Computed values

Crystal; Space group; Method; Result
MnRhPd6; C2/m; r2SCAN; "nearest neighbours (Mn–Pd) 2.74 Å; nearest neighbours (Pd–Pd) 2.75 Å; nearest neighbours (Rh–Pd) 2.75 Å"
Ti4Ta2Ga3C3; C2/c; r2SCAN; "nearest neighbours (Ti–C) 2.11 Å; nearest neighbours (Ta–C) 2.13 Å; nearest neighbours (Ti–Ga) 2.79 Å"
Zr2NbZn6; P6/mmm; r2SCAN; "nearest neighbours (Zn–Zn) 2.44 Å; nearest neighbours (Nb–Zn) 2.89 Å; nearest neighbours (Zr–Zn) 2.93 Å"
La6CmO12; R-3; r2SCAN; "nearest neighbours (Cm–O) 2.10 Å; nearest neighbours (La–O) 2.35 Å"
NaTlNpF6; P-31c; r²SCAN+U; "nearest neighbours (Np–F) 2.18 Å; nearest neighbours (Na–F) 2.31 Å; nearest neighbours (Tl–F) 2.80 Å"
NaPaP2; R-3m; r2SCAN; "nearest neighbours (Pa–P) 2.76 Å; nearest neighbours (Na–P) 3.06 Å"
Rb3TlTh2S6; C2/m; r²SCAN+rVV10; "nearest neighbours (Th–S) 2.62 Å; nearest neighbours (Tl–S) 3.14 Å; nearest neighbours (Rb–S) 3.19 Å"
Mg2UNb3N6; C2/m; r2SCAN; "nearest neighbours (Nb–N) 2.11 Å; nearest neighbours (Mg–N) 2.19 Å; nearest neighbours (U–N) 2.27 Å"
Hf2PS2; R-3m; r²SCAN+rVV10; "nearest neighbours (Hf–S) 2.54 Å; nearest neighbours (Hf–P) 2.61 Å"
Ac6BiO12; R-3; r2SCAN; "nearest neighbours (Bi–O) 2.15 Å; nearest neighbours (Ac–O) 2.44 Å"
Na3PmEr2S6; C2/m; r2SCAN; "nearest neighbours (Er–S) 2.73 Å; nearest neighbours (Pm–S) 2.81 Å; nearest neighbours (Na–S) 2.87 Å"
C24H22CoN8O4S2; P-1; r²SCAN+rVV10; "nearest neighbours (O–H) 0.97 Å; nearest neighbours (N–H) 1.02 Å; nearest neighbours (C–H) 1.08 Å; nearest neighbours (C–N) 1.17 Å; nearest neighbours (C–O) 1.22 Å; nearest neighbours (C–C) 1.38 Å"